formula & space group & system & theory & remark & result \\
\hline
solid Lu(C9H15O2)3(bipy) (C9H15O2 has SMILES CC(C)C(=O)C=C([O-])C(C)C) & - & hypothetical molecular crystal, P-1, primitive cell containing 4 f.u., structure prototype: the Er analog & r2SCAN+rVV10//rev-vdW-DF2 & the same calculation in rev-vdW-DF2 missed its lab check on differences between like compounds & static energy of sublimation ΔE_sub, phonons and molecular vibrations excluded 197.6 kJ mol⁻¹; latent heat of sublimation at 298 K, estimated by subtracting 2RT from the static energy 192.6 kJ mol⁻¹ \\
Si(100)(2×1) with 0.5 ML OH and 0.5 ML H paired on each dimer, with OH confined to one side of the row & - & F atom (in F2S, which has no bond to the surface; bonded to S; one of 2 alike) of reacted SF4 (split into F2S (with no bond to the surface) and 2 × F (on Si)), at a coverage of 0.85/nm² & r2SCAN ΔSCF on r2SCAN+rVV10 geometries & not checked against measurements; the surface is metastable, as it has a lower form; other products may be lower & F 1s CLS, initial-state component, relative to F bonded to S in SF4(g), 4-atom mean -0.18 eV \\
molybdenum mononitride (MoN) & Pnma, orthorhombic & C interstitial (C_i), lowest-energy site, C referenced to CH4 with H2 as by-product & RPBE on rescaled r2SCAN geometries & not checked against measurements; the defect's cell may have distorted, which slightly raises its energy & E_sol (no ZPE) 4.51 eV; heat of solution with the ZPE correction calculated in r2SCAN 3.97 eV \\
cobalt diffusion along the Σ5 (210)[001] symmetric tilt grain boundary in fcc rhodium & - & - & r²SCAN & this method missed its lab check & activation energy for migration of the Co–vacancy pair on Rh sites along [001] 1.23 eV; activation energy for migration of the Co–vacancy pair on Rh sites along [1-20] 1.58 eV; Co interstitial/interstitialcy migration energy, [001] direction 1.24 eV; Co interstitial/interstitialcy migration energy, [1-20] direction 1.80 eV \\
H3PO4-mediated Ga–O bond scission in the Ga2O3 model cluster Ga(OH)F(H2O)-OGa(OH)2(H2O) in water & - & pathway with the entering group first bound to the metal, at 1 M etchant with 3 more explicit waters & ωB97M-V/SMD//B3LYP-D4 & this method missed its lab check; the change with temperature is unreliable; the metal has fewer neighbors than in many solids, so may react far more easily than its film; the metal may hold too few waters; ωB97M-V's barriers on metals are below measured ones; forms with a further bridge, which can be much lower, were left out & ΔG‡ at 80 °C (maximum rise in G from the reactants or any prior minimum) 57.9 kJ mol⁻¹; log10 of the per-bond transition state theory rate in s⁻¹ at 80 °C in 1 M etchant 4.3; ΔG‡ at 160 °C (maximum rise in G from the reactants or any prior minimum) 58.8 kJ mol⁻¹; log10 of the per-bond transition state theory rate in s⁻¹ at 160 °C in 1 M etchant 5.9 \\
Ga-vacancy defect near the interface of a pseudomorphically strained Al0.5Ga0.5N epilayer on GaN(0001) & - & 6.2 Å deep in GaN from interface 1, the Ga-polar (0001) face of GaN in contact with Al0.5Ga0.5N, 4-fold N coordinated & HISS & one site in one model; the same calculation in HSE06 missed its lab check & effective Hubbard correlation energy U of the defect at charge -1 0.47 eV; effective Hubbard correlation energy U of the defect at charge -2 0.42 eV \\
clean Mo(110) & - & F atom (bonded to Si, and to Mo of the surface) of intact adsorbed SiF2, at a coverage of 0.89/nm² & RPBE ΔSCF on r2SCAN+rVV10 geometries & its lab check passed, but had no case like this & F 1s core-level binding energy relative to EF (calibrated against one experimental peak) 685.20 eV \\
substitutional Cl at the O site in a-InGaZnO with In:Ga:Zn = 1:3:2 & - & oxygen site, original nearest neighbors: Ga 1.85 Å, In 2.09 Å, In 2.09 Å & HSE06 (relaxed in HSE06) & a learned potential made the glass; not checked against measurements; one site in one model & Fermi level, counted upwards from the conduction band minimum, at which the ion takes two electrons and parts into a neutral O vacancy and a distant ion (charge +1) 0.25 eV \\
the reaction CH3CH2I* → CH3CHI* + H* on Ru(0001) precovered with 9.8 CO per nm² & - & 1.02 nm² cell & RPBE//rev-vdW-DF2 & the clean surface's value is doubtful; further bonds break past the saddle & TS energy shift, covered minus clean surface, gas-referenced 2.01 eV \\
a-InGaZnO4 terminated by OH at an areal density of 6.9 nm⁻² & - & band of the bend of OH bonded to Ga and In (one mode per cell) at the reacting site before the step O-H* + ZnEt2 → O-ZnEt* + C2H6, 1.2 nm² supercell & rev-vdW-DF2 & not checked against measurements; one small patch, and a learned potential made the glass & per-cell infrared absorption intensity for light polarized normal to the surface 7.0 km/mol \\
gas-phase dissociative ionization e⁻ + Sc(NHMe)3 → Sc(NHMe)2⁺ + NHMe + 2 e⁻ & - & - & ωB97M-V//ωB97X-D3(BJ) & not checked against measurements & minimum energy thermochemically required for the reaction at 0 K 9.45 eV \\
the gas-phase ligand exchange PtF6 + BCl3 → PtClF5 + BCl2F & - & - & PW6B95-D3(BJ)//ωB97X-D3(BJ) & not checked against measurements; strong spin-orbit coupling is left out & TS enthalpy at 298 K vs. separated reactants (triplet path, step 1 of 2) -80.3 kJ mol⁻¹ \\
CoSi2 & Fm-3m & randomly placed interstitial C atoms, 5.8 per 100 lattice sites, begun on the site that a learned potential chose & GGA-PBEsol & the interstitials may not be on their most stable site; many defects may have changed form on relaxing; not fully relaxed & change in energy per interstitial if begun instead near sites of Co, with those atoms pushed between the sites -0.07 eV; ΔE per interstitial on starting from the DFT-chosen site rather than the original one -0.21 eV \\
the product complex of the gas-phase ligand exchange SnCl2 + Al(N(CH3)2)3 → Sn(N(CH3)2)Cl + Al(N(CH3)2)2Cl & - & singlet & ωB97X-D3(BJ) & - & ΔS(298 K, 1 bar) relative to separated reactants -207.3 J/(mol K); Sn–N bond length (additional bond between the reactants) 2.24 Å; MBO of the extra Sn–N bond between the two reactants 0.48; q_Hirshfeld (first reactant fragment) -0.16 e \\
the reaction Ti(N(CH3)2)2Cl2* → Ti(N(CH3)2)2Cl* + Cl* on Al-terminated γ-TiAl(110) precovered with 7.3 CH3 per nm² & - & 1.37 nm² cell & rev-vdW-DF2 & this method missed its lab check on clean surfaces' barriers; the barrier may be far too high, as the path may not begin at the reactant's lowest pose; the surface itself rearranges; counts from the reactant's rearranged layer; it binds differently on the clean surface & TS energy shift, covered minus clean surface, gas-referenced 1.98 eV \\
Ni solute at the fcc Cu Σ3 (111)[1-10] STGB (coherent twin) & - & substituted for Cu, areal solute concentration 6.02 atoms/nm² & r²SCAN & the solute's site lies off the boundary plane & shortest Ni–Cu interatomic distance 2.50 Å; net atomic charge of the Ni solute from Bader analysis -0.08 e; change in grain boundary normal expansion with respect to the clean boundary -0.02 Å \\
surface step MoBr4* + SiI3* → MoBr3* + SiBrI3* on the silicon-terminated (110) face of Mo5Si3 & - & - & RPBE//rev-vdW-DF2 & this method puts whole depositions too far uphill & ΔEr (each adsorbed species calculated separately) -1.73 eV \\
orthorhombic antipolar Hf0.75Zr0.25O2 (space group No. 61, Pbca) containing strontium on 3.12% of its cation sites and charge-balancing oxygen vacancies on 1.56% of its O sites & - & fully relaxed, single Hf23Zr8SrO63 SQS & GGA-PBEsol & not checked against measurements & shortest pseudocubic lattice parameter 5.004 Å; second-longest pseudocubic lattice parameter 5.080 Å; max(apc, bpc, cpc) 5.240 Å \\
freestanding (100)-oriented HfO2 thin film 6 cation layers thick, cut from the ferroelectric orthorhombic Pca2_1 phase & - & polar axis c, 1×2 cell, bare, doped with 1 N for O and 1 F for O per 51 Å² cell, dopants in the second cation layer & r2SCAN+rVV10 & not checked against measurements; the doped film is only metastable & average change in bond vectors upon doping, cation layer 1 counted from the surface near the dopants 0.09 Å; average change in bond vectors upon doping, cation layer 2 counted from the surface near the dopants 0.10 Å; average change in bond vectors upon doping, cation layer 3 counted from the surface near the dopants 0.06 Å; average change in bond vectors upon doping, cation layer 4 counted from the surface near the dopants 0.02 Å; average change in bond vectors upon doping, cation layer 5 counted from the surface near the dopants 0.01 Å; average change in bond vectors upon doping, cation layer 6 counted from the surface near the dopants 0.00 Å \\
a regular Si-Si bond with added N near the interface of SiO2 on Si0.5Ge0.5(001) strained to Si & - & 1.6 Å into the Si0.5Ge0.5 from interface 1 & r²SCAN & one site in one model; the defect moves or rebonds away from this site; its rebonding leaves an atom further out short of a bond; the same calculation in HSE06 missed its lab check & defect transition level (+1/-1) above EV of Si0.5Ge0.5 0.21 eV \\
wurtzite gallium mononitride & - & Al–Mn complex (Al_Ga–Mn_Ga), charge 0, spin 2, about Cs symmetry, nucleus: Ga with 4 N at 1.92 to 1.95 Å, 3.22 Å from the atom with the most spin, mean of 2 alike & HSE & the isotropic part lacks core polarization & gallium-69 contact hyperfine constant 14.1 MHz; dipolar hyperfine coupling T(⁶⁹Ga) (A∥ = A_iso + 2T) 0.96 MHz \\
one hafnium atom incorporated on the titanium sublattice of TiSi at 0.4 Å below the Si/Ti-terminated (210) face & - & a > c > b & BEEF-vdW on rescaled rev-vdW-DF2 geometries & the same calculation in rev-vdW-DF2 missed its lab check on pure metals & Hf_Ti defect formation energy with chemical potentials from solid Hf and solid Ti 0.15 eV; energy of the impurity at this site relative to the same kind of site 5.1 Å deep (negative means more stable here) 0.04 eV \\
W substituting for Ga near the a-Al2O3/a-InGa3Zn2O8 interface & - & z = 0.6 Å into a-InGa3Zn2O8 (z = 0 at interface 1), bonding neighbors: 4 O & r²SCAN & one site in one model; shallow levels aren't counted; includes a wider rearrangement of the stack; a lower state of another sort isn't counted & equilibrium charge state over the entire bandgap of amorphous InGa3Zn2O8 3 e \\
gas-phase ligand exchange between MoOF4 and SiH2I2 to form MoOF3I and SiH2FI & - & - & transition-state theory with Eckart tunneling on PW6B95-D3(BJ)//ωB97X-D3(BJ) & not checked against measurements; part of the path wasn't followed, so the barrier may be higher & log₁₀ of the rate coefficient in cm³ molecule⁻¹ s⁻¹ at 100 °C in the high-pressure limit -20.8; log₁₀ of the rate coefficient in cm³ molecule⁻¹ s⁻¹ at 200 °C in the high-pressure limit -19.6; log₁₀ of the rate coefficient in cm³ molecule⁻¹ s⁻¹ at 300 °C in the high-pressure limit -18.7; log₁₀ of the rate coefficient in cm³ molecule⁻¹ s⁻¹ at 400 °C in the high-pressure limit -18.1 \\
MgSiO3 with an amorphous structure & - & one Ne atom, energetically preferred site in one glass model, centered 2.7 Å from the nearest atom of the unperturbed network, closest approach Ne–O at 2.83 Å & r2SCAN on r2SCAN+rVV10 geometries & not checked against measurements; a learned potential made the glass; bonds of the glass change; counted from a lower form of the glass & E(host + dissolved gas) − E(host) − E(free gas) -0.03 eV \\
gas-phase dissociation Hf(NMe2)3(O2CH) → Hf(NMe2)2(O2CH) + NMe2 & - & - & PBE0-D3(BJ)//ωB97X-D3(BJ) & not checked against measurements & ΔE_diss(0 K) 4.05 eV \\
a free-standing (100) film of 8 cation layers cut from anatase (I41/amd) TiO2 & - & 2×1 cell, with 3 × (O added as a peroxide) on each face per 72 Å² cell & r2SCAN+rVV10 & not checked against measurements; the k-mesh can miss a band edge & bulk-referenced electron affinity (average of the two surfaces) 5.10 eV \\
O-site Cl in amorphous In-Zn mixed oxide ([In]:[Zn] = 1:2) & - & at an O site with original Zn–O bonds of 1.96 and 2.03 Å and In–O bonds of 2.06 and 2.46 Å & HISS & a learned potential made the glass; not checked against measurements; one site in one model; includes a lasting rearrangement of the glass & Fermi level, counted upwards from the conduction band minimum, at which the ion takes two electrons and parts into a neutral O vacancy and a distant ion (charge +1) 0.19 eV \\
4H-carborundum & P63mc, hexagonal & Ag-for-Si substitution (Ag_Si), 4H polytype, charge 0, spin 3/2, on the hexagonal site of Si, about C3v symmetry, nucleus: C with 4 Si at 1.88 Å, 4.77 Å from the atom with the most spin, mean of 6 alike & DD-PBE0 on HSE06 geometries & - & isotropic ¹³C hyperfine coupling constant 4.09 MHz; b(¹³C) (where A∥ = a + 2b) 1.23 MHz; net unpaired spin inside the atomic Voronoi polyhedron 0.033 electrons \\
Nb on Ru's site in amorphous Ru46W28N26 & - & mean over sites & r²SCAN & a learned potential made the glass & atoms-in-molecules (AIM) charge on Nb 1.43 e; volume enclosed by the zero-flux surfaces around Nb 12.1 Å³; magnetic moment of Nb 0 Bohr magnetons; NN distance around Nb 2.04 Å \\
amorphous phase of In-Ga-Zn-O with 5:1:3 cation stoichiometry & - & O atom (neighbours Ga at 1.83 Å (which has 4 O), In at 2.07 Å (6 O), In at 2.17 Å (4 O), In at 2.37 Å (6 O); 3.84 Å from the defect) at an O vacancy holding one H (charge -1; as H on metal; the missing O was bonded to 2 In and 2 Zn; nearest metals Zn at 1.7 Å, Zn at 2.0 Å, In at 2.3 Å, In at 2.4 Å and Ga at 3.5 Å) & r²SCAN & not checked against measurements; a learned potential made the glass; it may ionize in a larger cell; metals trap two of the electrons, and in HSE06 such forms are almost never as stable as charge +1; without the cell's charged background, about 0.2 eV higher per unit of positive charge; with the core hole its sign may differ & O 1s XPS binding energy shift (initial-state approximation) referenced to the mean of all O sites in the defect-free film -0.03 eV; O 1s binding energy shift in the initial-state approximation, relative to the same atom without the defect -0.19 eV \\
Bi_Ru in a-Ru70Ta30 & - & mean value over the sites sampled & RPBE on r2SCAN geometries & the same calculation in r2SCAN missed its lab check; a learned potential made the glass; only 1 site gave a value; sites were chosen for an easy hop of the host's atom & activation energy of the vacancy hop relative to that of Ru itself (difference in barriers minus vacancy binding) -1.07 eV \\